DFT results

compound & space group & system & theory & remark & result \\
\hline
CoCu2Al & R-3m & - & DFT-PBEsol & - & net moment 0.40 μB per atom \\
ordered Al₀.₂₅Ga₀.₇₅P & P4̄3m, no. 215 & (001) in-plane biaxial strain of -1.2% & DFT-r2SCAN & - & hole mass (harmonic mean over directions) 0.264 m_e; energy relative to the unstrained cell 2.799 meV/atom; mean in-plane stress, positive in tension -1.823 GPa \\
MnTe (manganese telluride) & P6₃/mmc, no. 194 & - & DFT (LDA) & doubtful & density of states within about 0.2 eV of the Fermi level 0.238 states/eV per atom \\
Ba₂TiSnO₆ & Fm3̄m, no. 225 & - & DFT-PBEsol & - & static permittivity 31.1 \\
WFe & Cmmm, no. 65 & +1% [001] uniaxial strain & EAM (force field) & - & energy relative to the unstrained cell 1.152 meV/atom; uniaxial stress, positive in tension 2.678 GPa \\
GaVC2 & R3m & - & PET-OMat-S (machine-learned potential) & - & energy of formation 0.41 eV per atom \\
ordered GdGe₀.₅Si₀.₅ & Amm2, no. 38 & (001) in-plane biaxial strain of -0.8% & DFT-PBEsol & - & net moment 3.63 μB per atom \\
LiNbCl₆ (lithium hexachloroniobate) & R3̄, no. 148 & -0.8% [0001] uniaxial strain & DFT (LDA) & - & mean electron mass 1.36 electron masses \\
Nb3W2Mo & P3m1 & +1.6% uniaxial strain along [11-20] & optB88-vdW & - & volume 17.1 Å³ per atom \\
Ir2GaSb & P-6m2 & +4.5% shear strain between [11-20] and [1-100] & DFT-PBE & - & density of states within about 0.2 eV of the Fermi level 0.401 states/eV per atom; mean Fermi velocity 7.251 10⁵ m/s; energy relative to the unstrained cell 4.283 meV/atom; shear stress 1.601 GPa \\
SnZrSe₄ & I4̄, no. 82 & - & GLLB-SC & - & mean electron mass 0.62 electron masses \\
LaLuO₃ (lanthanum lutetium oxide) & R3̄c, no. 167 & - & DFT-PBE & - & lattice constant a 5.962 Å; lattice constant c 14.44 Å; density 8.110 g/cm³; mean distance to the nearest neighbour 2.225 Å \\
CoAl (cobalt aluminide) & Cm, no. 8 & - & DFT (LDA) & - & density of states within about 0.2 eV of the Fermi level 0.885 states/eV per atom; largest spin moment on one atom 0.002 μB \\
SnI₂ (tin(II) iodide) & - & nanosheet & MS2 & - & calculated band gap 2.22 eV \\
WCrO6 & P4/nmm & on the lattice of WMoO6 & DFT (LDA) & doubtful & density of states within about 0.4 eV of the Fermi level 0.163 states/eV per atom \\
Ag₂CdIn₂S₅ & P3m1, no. 156 & - & PBE+D3(BJ) & doubtful & lattice constant c 35.27 Å \\
ZnHgSTe & R3m, no. 160 & - & Stillinger-Weber (force field) & - & elastic constant C44 21.65 GPa; Poisson's ratio (Hill average) 0.336; longitudinal speed of sound in a polycrystal 3.813 km/s; transverse speed of sound in a polycrystal 1.894 km/s; elastic Debye temperature 212.0 K \\
LaAg2Al3 & P6/mmm & - & DFT-PBEsol & without LO-TO splitting & top optical phonon 382 cm⁻¹ \\
CuMnTe₂ & R3̄m, no. 166 & - & DFT-PBEsol & - & density of states within about 0.2 eV of the Fermi level 0.323 states/eV per atom; mean Fermi velocity 7.394 10⁵ m/s; spin polarisation near the Fermi level 62.28 %; largest spin moment on one atom 4.454 μB \\
RuZr₃Ni₂Si₃ & P3m1, no. 156 & - & DFT-PBE & - & density 6.139 g/cm³; mean distance to the nearest neighbour 2.517 Å; lattice constant a 4.050 Å; lattice constant c 10.98 Å; mean distance from the Ru site to its 8 nearest neighbours 2.698 Å \\
ordered InAs₀.₅Sb₀.₅ & P3m1, no. 156 & pressure: 1.5 GPa & DFT-PBEsol & without LO-TO splitting & top optical phonon 213 cm⁻¹ \\
AgCuO₂ & C2/m, no. 12 & (001) in-plane biaxial strain of -1% & PET-OMAD-S (machine-learned potential) & - & energy relative to the unstrained cell 1.047 meV/atom; mean in-plane stress, positive in tension -1.347 GPa \\
ordered Hf₀.₅Ti₀.₅Si & Pmc2₁, no. 26 & (001) in-plane biaxial strain of -1.5% & DFT-PBE & - & longest distance from Ti to its first shell of neighbours 2.828 Å; strain normal to the (001) plane 1.368 % \\
Si5Ge3Sn2 & R3m & -0.75% biaxial strain in the (0001) plane & GFN1-xTB (tight binding) & - & energy relative to the unstrained cell 1.364 meV/atom; mean in-plane stress, positive in tension -1.054 GPa \\